Calculated properties

Rb3Cr4O12 in R3; r²SCAN+U; maximum magnetic moment on an individual atom: 2.43 Bohr magnetons; magnetization: 0.00 T; energetic preference for ferromagnetism over the lowest-lying alternative ordering: -1 meV per magnetic atom